Simulation summary

With harmonic transition-state theory on rev-vdW-DF2, we obtain for breakdown of CH₃C(C)CHC(C)CH₃* into CH₃C(C)CH* and CH₃CC* on an Ru(0001) surface carrying a preadsorbed N layer of 3.9 atoms per nm² (supercell area of 1.02 nm²) (remark: this method missed its lab check on clean surfaces' barriers; the layer rearranges into a higher form than its reference, and a lower one may exist; the search may have missed a lower arrangement of the layer) a log10(k_f/s⁻¹) at 200 °C of -1.6, a log10(k_f/s⁻¹) at 300 °C of 1.1, a log10(k_f/s⁻¹) at 400 °C of 3.0 and a log10(k_rev/s⁻¹) at 300 °C, per site at unit coverages of 6.5.
Calculations on the reaction Mo((CH3)3CN)2(N(CH3)2)* → Mo((CH3)3CN)(N(CH3)2)* + (CH3)3CN* on Mo(111) with harmonic transition-state theory on r2SCAN+rVV10//rev-vdW-DF2 (remark: the same calculation in rev-vdW-DF2 missed its lab check on barriers) yield a log10(k_f/s⁻¹) at 200 °C of 9.3, a log10(k_f/s⁻¹) at 300 °C of 9.9, a log10(k_f/s⁻¹) at 400 °C of 10.3 and a log10(k_rev/s⁻¹) at 300 °C, per site at unit coverages of 2.5.
With harmonic transition-state theory on r2SCAN+rVV10//rev-vdW-DF2, we obtain for the reaction CH3NH* → CH3N* + H* on Rh(111) (remark: the same calculation in rev-vdW-DF2 missed its lab check on barriers; the slab's lower magnetic state isn't used) a log10(k_f/s⁻¹) at 200 °C of 5.8, a log10(k_f/s⁻¹) at 300 °C of 7.2, a log10(k_f/s⁻¹) at 400 °C of 8.1 and a log10(k_rev/s⁻¹) at 300 °C, per site at unit coverages of 1.2.